Computed values

[PBEsol] isolated tantalum adatom on the (111) surface of rhodium subjected to 3% tensile biaxial strain: distance to the closest Rh atom at the transition state for the easiest surface hop = 2.26 Å, vertical distance above the clean surface's outermost atom at the saddle of the minimum-barrier hop = 1.58 Å, Bader charge at the transition state for the most favourable hop = 1.03 e, unsigned Hirshfeld spin moment of the adatom in the transition state for the easiest hop = 0.00 Bohr magnetons